## Hf2TiTe3H6 (Cm)
PBEsol results
min. optical phonon freq. at Γ (imag. as negative): 106.0 cm-1

## ZnHgS$_{2}$ (Pmn2$_{1}$)
HSE06 results
calculated VBM–CBM gap: 1.51 eV

## ZrMoSi (P-62m)
PBEsol results
remark: doubtful
phonon-limited in-plane resistivity ρ$_{ab}$ at 300 K: 179.6 micro-ohm cm
phonon contribution to the c-axis resistivity at 300 K: 74.03 micro-ohm cm
electron-phonon coupling strength λ: 0.856
electronic mean free path at T = 300 K: 1.409 nm

## K2LiInCl6 (P-3m1)
PBEsol results
directionally averaged hole effective mass (harmonic mean): 1.563 m_0
single-crystal elastic constant C11: 28.93 GPa
single-crystal elastic constant C12: 9.39 GPa
single-crystal elastic constant C13: 1.44 GPa
single-crystal elastic constant C33: 28.95 GPa
single-crystal elastic constant C44: -3.84 GPa

## TaSiC$_{2}$ (P6$_{3}$mc)
PBEsol results
remark: without LO-TO splitting
highest optical phonon frequency at Γ: 730 cm-1

## WPt2 (Immm), -2.25% uniaxial strain along [100]
r2SCAN+SOC results
remark: doubtful
E$_{strained}$ − E$_{unstrained}$: 10.37 meV atom⁻¹

## LiYTe$_{2}$ (P4/mmm)
PET-MAD-S 1.6 (machine-learned potential) results
K$_{0}$: 45 GPa

## FeNiP (P-62m)
optB88-vdW results
total magnetic moment per atom: 0.41 μB per atom